Formula	Case	Functional	Remark	Work function [eV]
AuGaSeTe	2D sheet	PBE	doubtful	4.71
NbS2	sheet, on the lattice of MoS2	PBE	-	5.36
HfSn3Se8	sheet, +1% biaxial strain in its plane	PBEsol	-	5.87
SSeW	2D sheet	HSE06	doubtful	4.86
Hf2S4Se3TeTi2	2D sheet, -1.5% uniaxial strain along a shortest lattice vector	LDA	doubtful	5.59
Hf2S2Se4Ta	2D sheet, -0.75% biaxial strain in its plane	PBEsol	-	5.05
MoSe3TaTe	2D sheet, +2% biaxial strain in its plane	rSCAN	doubtful	5.65
vanadium ditelluride	2D sheet, on the lattice of CrTe2	PBE	-	4.81
MoS4V	2D sheet, +1% uniaxial strain in its plane, at right angles to a shortest lattice vector	optB86b-vdW	-	6.12
niobium diselenide	2D sheet, +1.5% uniaxial strain in its plane, at right angles to a shortest lattice vector	PBEsol	-	5.62
Se8TaTiZr2	2D sheet	r2SCAN	doubtful	5.15
Mo2NbS3Se3	2D sheet	PBE	doubtful	5.44
PbSe2SiTe	2D sheet	r2SCAN	doubtful	6.27
TiSnSe4	sheet, +1.6% biaxial strain in its plane	PBEsol	-	5.88
Ti2Sn2S7Se	sheet, +1.6% uniaxial strain along a shortest lattice vector	LDA	doubtful	6.25
Re2SSe3	2D sheet, on the lattice of W2SSe3	LDA	doubtful	4.79